crystal	space group	system	functional	remark	mean electron mass [electron masses]
YbIn2O4	C2/m	-	r2SCAN meta-GGA	-	0.26
Au2ZnSiSeTe3	P1	-	DFT (PBEsol)	doubtful	0.27
BeZn4Te5	I-4	-	DFT (PBEsol)	-	0.11
RbLiMoO4	P63	-	DFT (PBEsol)	doubtful	5.07
Ca3Ti2O7	Imm2	-	DFT (PBEsol)	doubtful	1.09
C10H8As3O6Nb	C2	-	DFT (PBEsol)	-	0.99
Sr2MgH6	P-3m1	-1% uniaxial strain along [11-20]	mBEEF	doubtful	0.45
Cu2ZrTe3	Imm2	-	HSE06 hybrid DFT	-	0.69